| Compound | Space group | Case | Functional | Shear modulus [GPa] | Young's modulus [GPa] |
|---|---|---|---|---|---|
| Ir6 Li1 Mn1 | Fm-3m | - | DFT-r2SCAN | 143 | 365 |
| As4 Os1 | P21/c | - | r2SCAN+rVV10 | 86 | 212 |
| Ag1 Ba1 F1 Te1 | P4/nmm | - | DFT-r2SCAN | 18 | 47 |
| Cu2MgO4 | I41/amd | no spin | r2SCAN+U | 28.5 | 76.9 |